InMo3Re3Te8 [R3]
functional: r2SCAN+rVV10
modulus of rigidity: 32 GPa
E-modulus: 80 GPa

Ti6Be2BC6 [R-3m]
functional: PBEsol
modulus of rigidity: 180 GPa
E-modulus: 434 GPa

RbNaNb2Se4 [P63/mmc]
functional: r2SCAN+rVV10
modulus of rigidity: 43 GPa
E-modulus: 106 GPa

Ni7O10 [P2/m]
functional: r2SCAN+U
modulus of rigidity: 76 GPa
E-modulus: 188 GPa

MgZn3Si4P8 [P-4]
functional: r2SCAN+rVV10
modulus of rigidity: 52 GPa
E-modulus: 132 GPa

Pb4MgSeS4 [I4/m]
functional: r2SCAN
modulus of rigidity: 25 GPa
E-modulus: 64 GPa

PtPo7O16 [C2/c]
functional: r2SCAN
modulus of rigidity: 53 GPa
E-modulus: 125 GPa

CaPrCo4P4 [P4/mmm]
functional: r2SCAN
modulus of rigidity: 75 GPa
E-modulus: 183 GPa

Ac2Cu2O5 [Pbam]
functional: r2SCAN+U
modulus of rigidity: 66 GPa
E-modulus: 170 GPa

MgSc5O8 [F-43m]
functional: r2SCAN
modulus of rigidity: 69 GPa
E-modulus: 181 GPa

Ho8Bi3O8Te [P4/mmm]
functional: r2SCAN
modulus of rigidity: 40 GPa
E-modulus: 104 GPa

Cu5Ta3O10 [C2/m]
functional: r2SCAN+U
modulus of rigidity: 27 GPa
E-modulus: 74 GPa

CrGeTaN4 [P4122]
functional: r2SCAN
modulus of rigidity: 144 GPa
E-modulus: 362 GPa

Cu2SiTe3 [Cc]
functional: r2SCAN
modulus of rigidity: 29 GPa
E-modulus: 74 GPa

Cs2RbGaOS2 [P21/c]
functional: r2SCAN
modulus of rigidity: 7 GPa
E-modulus: 18 GPa

PbW2O6 [Fm-3m]
functional: r2SCAN
modulus of rigidity: 106 GPa
E-modulus: 278 GPa

ZrTi2Nb2In [P4mm]
functional: r2SCAN
modulus of rigidity: 29 GPa
E-modulus: 80 GPa

MgV2O4 [I41/amd]
functional: r2SCAN
modulus of rigidity: 67 GPa
E-modulus: 178 GPa

CrV3N4 [P-6m2]
functional: r2SCAN
modulus of rigidity: 283 GPa
E-modulus: 673 GPa

AcMg2Cd4 [I4/mmm]
functional: r2SCAN
modulus of rigidity: 20 GPa
E-modulus: 52 GPa

Gd2Mo2O7 [I41/a]
functional: r2SCAN+U
modulus of rigidity: 90 GPa
E-modulus: 234 GPa

Be3TiO5 [P21]
functional: r2SCAN
modulus of rigidity: 100 GPa
E-modulus: 248 GPa

Au5ZnSi [P4/mmm]
functional: r2SCAN
modulus of rigidity: 30 GPa
E-modulus: 84 GPa

Gd2CuMnO6 [P21/c]
functional: r2SCAN+U
modulus of rigidity: 77 GPa
E-modulus: 200 GPa